PW91 gives F$_\text{i}^{0}$ in CsTlSnF$_6$ (P3m1, #156) (27-atom cell) a total magnetization of the cell of 1 μ_B and a largest local magnetic moment (spin contribution) of 0.398 μ_B.
r²SCAN gives Pb$_\text{Sb}$ in a sheet of BiSbTe$_3$ (under +3% of biaxial strain in its plane, 25% Pb) (remark: doubtful: the moment doesn't fit the electron count, so bands are partly filled on this k-mesh) a total magnetization of the cell of 0.778 μ_B and a largest local magnetic moment (spin contribution) of 0.080 μ_B.
vdW-DF-cx gives Va$_\text{Y}^{0}$ (site 3 of 3) in Y$_3$GaAlN$_5$ (Cm, #8) (30-atom cell) (remark: doubtful: the moment doesn't fit the electron count, so bands are partly filled on this k-mesh) a total magnetization of the cell of 1.837 μ_B and a largest local magnetic moment (spin contribution) of 0.383 μ_B.
PBE+D3(BJ) predicts that N$_\text{O}$ in anatase-type SnO$_2$ (1 in 20) has a total magnetization of the cell of 0.999 μ_B and a largest local magnetic moment (spin contribution) of 0.584 μ_B.
vdW-DF-C09 gives C$_\text{i}^{0}$ in CoCO$_3$ (R$\bar{3}$c, #167) (40-atom cell) (remark: doubtful: the moment doesn't fit the electron count, so bands are partly filled on this k-mesh) a total magnetization of the cell of 1.87 μ_B and a largest local magnetic moment (spin contribution) of 2.543 μ_B.
GGA-PBEsol predicts that N$_\text{O}$ (site 5 of 5) in TiSiO$_4$ (C2, #5) (12.5% N) has a total magnetization of the cell of 1 μ_B and a largest local magnetic moment (spin contribution) of 0.486 μ_B.
r²SCAN predicts that F substituting for O (site 2 of 3) in Li5TaO5 (C2/m) (20% F) (remark: doubtful) has a total magnetization of the cell of 1 μ_B.
GGA-PBEsol gives Br$_\text{S}$ (site 2 of 2) in KS (P$\bar{6}$2m, #189) (16.7% Br) (remark: doubtful) a total magnetization of the cell of 0.500 μ_B and a largest local magnetic moment (spin contribution) of 0.346 μ_B.
r²SCAN predicts that Al$_\text{Hf}$ (site 1 of 2) in Hf$_3$SnO$_8$ (Immm, #71) (1 in 6) has a total magnetization of the cell of 0.992 μ_B and a largest local magnetic moment (spin contribution) of 0.172 μ_B.
LDA gives Sb$_\text{Sn}$ in ZrSnS$_3$Se (P3m1, #156) (1 in 4) (remark: doubtful) a total magnetization of the cell of 0.000 μ_B and a largest local magnetic moment (spin contribution) of 0.000 μ_B.
RPBE gives Sb$_\text{Si}$ (site 2 of 2) in ordered Ge$_{0.5}$Si$_{2.5}$N$_4$ (I$\bar{4}$, #82) (1 in 10) a total magnetization of the cell of 0.943 μ_B and a largest local magnetic moment (spin contribution) of 0.181 μ_B.
GGA-PBEsol predicts that a neutral C interstitial in Co2PtNi (Pmmm) (32-atom cell) (remark: doubtful) has a total magnetization of the cell of 34.23 μ_B.
LDA predicts that S$_\text{N}$ (site 4 of 6) in Sc$_3$Ga$_2$AlN$_6$ (Cm, #8) (1 in 18) (remark: doubtful) has a total magnetization of the cell of 0.182 μ_B and a largest local magnetic moment (spin contribution) of 0.038 μ_B.
GGA-PBEsol predicts that Va$_\text{O}^{0}$ in HfTiSO (P3m1, #156) (36-atom cell) (remark: doubtful) has a total magnetization of the cell of 0.197 μ_B and a largest local magnetic moment (spin contribution) of 0.026 μ_B.
PBE+D3(BJ) predicts that a neutral N vacancy in Ge3N4 (I-43d) (28-atom cell) has a total magnetization of the cell of 0.930 μ_B and a largest local magnetic moment (spin contribution) of 0.198 μ_B.
PBEsol+D3(BJ)-ATM predicts that Al substituting for Ge in SnGeO4 (Cmmm) (1 in 4) (remark: doubtful) has a total magnetization of the cell of 0.086 μ_B and a largest local magnetic moment (spin contribution) of 0.010 μ_B.